r2SCAN+rVV10 run on pristine Mo(110), surface Mo atom (bonded to 10 Mo, and to O of the adsorbate; 0.1 Å above the adsorbate-free surface's top heavy atom) beside the adsorbed product of the step CoCp(CO)2 → Co(C5H5)(CO)* + CO*, coverage 0.89 per nm² (remark: the product may have lower forms) finished: Mo-Mo bond length (min) = 2.69 Å, max. Mo-Mo bond distance = 3.18 Å, distance from surface Mo to the bonded O atom of the adsorbate = 2.35 Å